Computed values

crystal & symmetry & case & functional & remark & m_h* (harmonic average over directions) [mₑ] \\
\hline
Ge3SiO8 & P2 & +1% biaxial strain in the (001) plane & r2SCAN & doubtful & 1.063 \\